Calculated properties

Within r²SCAN, the complex formed by Be incorporated on the Al sublattice and the As vacancy (Be(Al)–V(As)) in zinc-blende AlAs (charge 0, atom: As with 1 Be at 2.22 Å and 3 Al at 2.45 to 2.46 Å, 2.2 Å from the defect) (remark: the vacancy's electrons may be shared out unevenly) is found to have an As Bader charge q (ground state) of -2.05 e and a Bader charge difference Δq of As (defective minus pristine crystal) of -0.06 e.
The complex formed by Mg incorporated on the Ga sublattice and O incorporated on the As sublattice (Mg(Ga)–O(As)) in zinc-blende GaAs (space group F-43m) (charge 0, atom: As with 3 Ga at 2.42 to 2.43 Å and 1 Mg at 2.60 Å, 2.6 Å from the defect) was studied in r²SCAN, where its As Bader charge q (ground state) equals -0.90 e and its Bader charge difference Δq of As (defective minus pristine crystal) equals -0.23 e.